Calculated properties

rev-vdW-DF2 gives SbB3N4 (P-6m2) a density of 3.855 g/cm³, a mean distance to the nearest neighbour of 1.737 Å, a lattice constant a of 3.007 Å, a lattice constant c of 11.56 Å and a mean distance from the Sb site to its 3 nearest neighbours of 1.736 Å.
revPBE gives cubic Mn3NiN (No. 221) a theoretical band gap of 0.00 eV.
HSE06@PBE predicts that rock-salt LiBr (Fm-3m) (at 6 GPa) has a theoretical smallest direct gap of 7.013 eV. In the lab, LiBr (rock salt, Fm-3m) at ambient pressure shows a band gap of 7.6 eV (mostly low-temperature values).
DFT-PBE gives monoclinic ordered In0.5Ga0.5AlO3 (No. 8) a shortest distance from Ga to its first shell of neighbours of 1.936 Å and a longest distance from Ga to its first shell of neighbours of 2.110 Å.
PBE+D3(BJ) predicts that rhombohedral ordered Sn0.5Si0.5Sb (No. 160) (remark: doubtful: differences from other cells or methods may come from unequal k-meshes, smearings or other settings; without LO-TO splitting) has a highest zone-center phonon of 374 cm-1.
hybrid DFT (HSE06) gives tetragonal BaAl2ZrO6 (No. 123) a theoretical smallest direct gap of 3.490 eV.
DFT-PBEsol predicts that monoclinic Sn4Ge3C (No. 6) has a volume of 25.4 Å³/atom.
DFT (r2SCAN) gives tetragonal ordered Hf0.6Zr0.4O2 (No. 139) (+1.5% biaxial strain in the (001) plane) a volume of 11.0 Å³/atom.